a CuInP2S6-type monolayer of CuBiP2S6 in its polar form, the polar form is taken with its dipole pointing up, doped by two symmetric gates, carriers at 300 K, atoms held fixed, steps are vacuum above minus below, each extrapolated to the plane midway between the outermost atoms by PBEsol with spin-orbit coupling (remark: not checked against measurements) => electrostatic potential step with 10×10¹³ holes per cm² 296.0 mV, electrostatic potential step with 3×10¹³ holes per cm² 278.1 mV, electrostatic potential step with 1×10¹³ holes per cm² 267.6 mV, electrostatic potential step with no carriers 262.6 mV, electrostatic potential step with 1×10¹³ electrons per cm² 265.7 mV, electrostatic potential step with 3×10¹³ electrons per cm² 271.8 mV